MnCdSeTe in P3m1 by revTPSS => V/N 23.7 Å^3/atom
NaYFe6O8 in R-3 by PBE+U => V/N 12.1 Å^3/atom
RbNaSe in Cmcm by WC => V/N 33.2 Å^3/atom
AsGa2AlN4 in P-4m2 by PET-OMAD-S (machine-learned potential) => V/N 12.1 Å^3/atom
TiCrC2 in R-3m, ε_[0001] = -1.2%, uniaxial by PBEsol => V/N 8.9 Å^3/atom
In2GaAlO6 in R3, +1% biaxial strain parallel to (0001) by RPBE => V/N 11.7 Å^3/atom
barium aluminum niobate (Ba2AlNbO6) in P4/mmm by PBE => V/N 13.2 Å^3/atom
W2MoO9 in P-3m1 by PBEsol => V/N 13.7 Å^3/atom